Calculated properties

With PET-MAD-S 1.6 (machine-learned potential), we obtain for orthorhombic LaIrCu in Imma a volume of 18 Å³ per atom.
Calculations on triclinic C16H22Br6F2Sb2Sn in P-1 with SevenNet-l3i5+D3(BJ) (machine-learned potential) yield a volume of 13 Å³ per atom.